First-principles data

Within binary-encounter-Bethe (BEB) theory on G0W0 levels//ωB97X-D3(BJ), gaseous GaMe2(dmae) (name: (2-dimethylaminoethoxo)dimethylgallium) (remark: this method missed its lab check) is found to have a maximum total ionisation cross section by electron impact of 25.0 Å².

gaseous Ga(O2CH) (name: (formato)gallium) was studied in binary-encounter-Bethe (BEB) theory on Hartree-Fock orbitals with an ωB97M-V threshold (remark: this method missed its lab check), where its maximum total ionisation cross section by electron impact equals 7.36 Å².

gaseous SiF(OMe)2 (name: fluorodimethoxosilicon) was studied in binary-encounter-Bethe (BEB) theory on Hartree-Fock orbitals with an ωB97M-V threshold (remark: this method missed its lab check), where its maximum total ionisation cross section by electron impact equals 11.5 Å².

Within binary-encounter-Bethe (BEB) theory on G0W0 levels//ωB97X-D3(BJ), gaseous SiH2(CO) (name: carbonyldihydridosilicon) (remark: this method missed its lab check) is found to have a maximum total ionisation cross section by electron impact of 7.46 Å².

Within binary-encounter-Bethe (BEB) theory on Hartree-Fock orbitals with an ωB97M-V threshold, gaseous SrCl (name: strontium monochloride) (remark: this method missed its lab check) is found to have a maximum total ionisation cross section by electron impact of 9.07 Å².

gaseous CFBr2 (name: dibromofluoromethyl radical) was studied in binary-encounter-Bethe (BEB) theory on G0W0 levels//ωB97X-D3(BJ) (remark: this method missed its lab check), where its maximum total ionisation cross section by electron impact equals 10.8 Å².

gaseous FeH2 (name: iron dihydride) was studied in binary-encounter-Bethe (BEB) theory on G0W0 levels//ωB97X-D3(BJ) (remark: not checked against measurements), where its maximum total ionisation cross section by electron impact equals 4.87 Å² and its position of the maximum in the electron ionisation cross-section equals 72 eV.

gaseous ZrO(OH) (name: hydroxooxozirconium) was studied in binary-encounter-Bethe (BEB) theory on G0W0 levels//ωB97X-D3(BJ) (remark: not checked against measurements), where its maximum total ionisation cross section by electron impact equals 9.16 Å² and its position of the maximum in the electron ionisation cross-section equals 76 eV.

Within binary-encounter-Bethe (BEB) theory on Hartree-Fock orbitals with an ωB97M-V threshold, gaseous ZnEt(OSiMe3) (name: ethyl(trimethylsiloxo)zinc) (remark: this method missed its lab check) is found to have a maximum total ionisation cross section by electron impact of 21.2 Å².

gaseous GaMe(dmae) (name: (2-dimethylaminoethoxo)(methyl)gallium) was studied in binary-encounter-Bethe (BEB) theory on Hartree-Fock orbitals with an ωB97M-V threshold (remark: this method missed its lab check), where its maximum total ionisation cross section by electron impact equals 19.6 Å².

gaseous SiMe3(NHSiMe3) (name: hexamethyldisilazane (HMDS)) was studied in binary-encounter-Bethe (BEB) theory on G0W0 levels//ωB97X-D3(BJ) (remark: this method missed its lab check), where its maximum total ionisation cross section by electron impact equals 28.8 Å².

Within binary-encounter-Bethe (BEB) theory on G0W0 levels//ωB97X-D3(BJ), gaseous SiCl2Br (name: bromodichlorosilyl radical) (remark: this method missed its lab check) is found to have a maximum total ionisation cross section by electron impact of 13.9 Å².

Within binary-encounter-Bethe (BEB) theory on Hartree-Fock orbitals with an ωB97M-V threshold, gaseous Si(CH2tBu)Cl3 (name: trichloro(neopentyl)silane) (remark: this method missed its lab check) is found to have a maximum total ionisation cross section by electron impact of 24.0 Å².

Within binary-encounter-Bethe (BEB) theory on G0W0 levels//ωB97X-D3(BJ), gaseous CBr (name: bromomethylidyne radical) (remark: this method missed its lab check) is found to have a maximum total ionisation cross section by electron impact of 6.02 Å².

gaseous HfCl2(OH)2 (name: dichlorodihydroxohafnium) was studied in binary-encounter-Bethe (BEB) theory on G0W0 levels//ωB97X-D3(BJ) (remark: not checked against measurements), where its maximum total ionisation cross section by electron impact equals 14.9 Å² and its position of the maximum in the electron ionisation cross-section equals 76 eV.

Within binary-encounter-Bethe (BEB) theory on Hartree-Fock orbitals with an ωB97M-V threshold, gaseous InMeI2 (name: diiodo(methyl)indium) (remark: this method missed its lab check) is found to have a maximum total ionisation cross section by electron impact of 17.0 Å².